First-principles data

At the LDA level, SnTiO4 [Cc, monoclinic] (remark: doubtful) shows an electron effective mass of 4.09 m_e.